Simulation summary

Q: What does PBEsol on HSE06 geometries give for a lithium dopant on a gallium site neighboring lithium at an interstitial site in monoclinic gallia (charge 0, spin 1/2, on the Ga site with 4 O at a mean 1.84 Å, about C1 symmetry, nucleus: Ga with 4 O at 1.81 to 1.88 Å, 1.88 Å from the atom with the most spin) (remark: a lower, rearranged state exists)?
A: The C_Q(⁶⁹Ga) is -20.8 MHz and the atomic spin population (Voronoi partitioning) is -0.003 electrons.

Q: What does DD-PBE0 on HSE06 geometries give for an aluminum dopant on a gallium site neighboring a manganese dopant on a gallium site in GaN (gallium(III) nitride) (charge 0, spin 2, about Cs symmetry, nucleus: Ga with 4 N at 1.94 to 1.95 Å, 3.2 Å from the atom with the most spin, mean of 2 alike) (remark: the sign means little, as η is near 1)?
A: The C_Q(⁶⁹Ga) is -3.18 MHz.